{"formula": "TiSi2", "sg": "Cmcm, no. 63", "case": "Ti vacancy (V_Ti)", "xc": "PBEsol + dilute-defect thermodynamics with r²SCAN vibrations", "remark": "the same calculation in r2SCAN missed its lab check on diffusion in compounds", "log₁₀ of the thermal-equilibrium defect concentration per lattice site at 400 °C at exact stoichiometry": -7.9, "log10 of the equilibrium defect site fraction (per lattice site) at 400 °C, 0.2 at.% Si excess": -2.5, "log10 of the equilibrium defect site fraction (per lattice site) at 400 °C, 0.2 at.% Ti excess": -16.4}